1. alpha-SnSe: HSE06 hybrid DFT (remark: doubtful: the step to a band edge, which was taken from another method's bands, may not hold here) computed band gap E<sub>g</sub> 1.10 eV [expt.: band gap = 0.88 eV (B29)]
2. Ge<sub>3</sub>N<sub>2</sub>O<sub>3</sub> (Cmcm, #63): MACE-MPA-0+D3(BJ) (machine-learned potential) average volume per atom 10.9 Å³ per atom
3. Sc<sub>2</sub>S<sub>3</sub>(010) slab (C2/m, #12), 10.9-Å-thick slab: r2SCAN+rVV10 CBM depth below vacuum 4.07 eV
4. Ge6Si (C2/m): GGA-PBE lattice parameter a 17.57 Å, b lattice parameter 4.046 Å, cell length c 9.886 Å